When Fr₂NaMoF₆ (space group Fm-3m) is calculated with r2SCAN+U, the average partial charge on francium by Bader partitioning is 0.94 e, the average partial charge on sodium by Bader partitioning is 0.92 e, the average partial charge on molybdenum by Bader partitioning is 2.14 e and the average partial charge on fluorine by Bader partitioning is -0.82 e.
We ran r2SCAN+rVV10 on Tb7RhBr12 (space group R-3) and found that its average partial charge on terbium by Bader partitioning is 1.70 e, its average partial charge on rhodium by Bader partitioning is -2.96 e and its average partial charge on bromine by Bader partitioning is -0.74 e.
We ran r2SCAN on Sc₃MgNi₄ (space group R-3m) and found that its average partial charge on scandium by Bader partitioning is 1.48 e, its average partial charge on magnesium by Bader partitioning is 1.54 e and its average partial charge on nickel by Bader partitioning is -1.50 e.
When Sc₄P₃ (space group I-43d) is calculated with r2SCAN, the average partial charge on scandium by Bader partitioning is 1.51 e and the average partial charge on phosphorus by Bader partitioning is -2.01 e.
When CrB-type HfNi is calculated with r2SCAN, the average partial charge on hafnium by Bader partitioning is 1.49 e and the average partial charge on nickel by Bader partitioning is -1.49 e.
When LaYCu₂As₄ (space group P4mm) is calculated with r2SCAN, the average partial charge on lanthanum by Bader partitioning is 1.57 e, the average partial charge on yttrium by Bader partitioning is 1.77 e, the average partial charge on copper by Bader partitioning is 0.12 e and the average partial charge on arsenic by Bader partitioning is -0.89 e.
We ran r2SCAN on Ca₂GaN (space group P2₁/m) and found that its average partial charge on calcium by Bader partitioning is 1.38 e, its average partial charge on gallium by Bader partitioning is -0.74 e and its average partial charge on nitrogen by Bader partitioning is -2.02 e.
We ran r2SCAN on Y₂RhPt₃In₂ (space group P3m1) and found that its average partial charge on yttrium by Bader partitioning is 1.80 e, its average partial charge on rhodium by Bader partitioning is -0.93 e, its average partial charge on platinum by Bader partitioning is -1.27 e and its average partial charge on indium by Bader partitioning is 0.57 e.
We ran r2SCAN on YPd₁₂In₃ (space group P4/mmm) and found that its average partial charge on yttrium by Bader partitioning is 1.73 e, its average partial charge on palladium by Bader partitioning is -0.36 e and its average partial charge on indium by Bader partitioning is 0.85 e.
We ran r2SCAN on HfOs₂ (space group P6₃/mmc) and found that its average partial charge on hafnium by Bader partitioning is 1.73 e and its average partial charge on osmium by Bader partitioning is -0.86 e.
When PtZn₂Ga (space group P6₃/mmc) is calculated with r2SCAN, the average partial charge on platinum by Bader partitioning is -1.42 e, the average partial charge on zinc by Bader partitioning is 0.43 e and the average partial charge on gallium by Bader partitioning is 0.56 e.
When La₆Ag₅Ga (space group Immm) is calculated with r2SCAN, the average partial charge on lanthanum by Bader partitioning is 1.31 e, the average partial charge on silver by Bader partitioning is -1.28 e and the average partial charge on gallium by Bader partitioning is -1.44 e.
We ran r2SCAN on La₃Cu₁₁ (space group Immm) and found that its average partial charge on lanthanum by Bader partitioning is 1.42 e and its average partial charge on copper by Bader partitioning is -0.39 e.
When Zr₅Ga₂Sb₂ (space group Cmce) is calculated with r2SCAN, the average partial charge on zirconium by Bader partitioning is 1.27 e, the average partial charge on gallium by Bader partitioning is -1.57 e and the average partial charge on antimony by Bader partitioning is -1.60 e.
When CaPd₇Bi₂ (space group I4/mmm) is calculated with r2SCAN, the average partial charge on calcium by Bader partitioning is 1.33 e, the average partial charge on palladium by Bader partitioning is -0.35 e and the average partial charge on bismuth by Bader partitioning is 0.56 e.
When Yb4OCl6 (space group P63mc) is calculated with r2SCAN, the average partial charge on ytterbium by Bader partitioning is 1.60 e, the average partial charge on oxygen by Bader partitioning is -1.45 e and the average partial charge on chlorine by Bader partitioning is -0.83 e.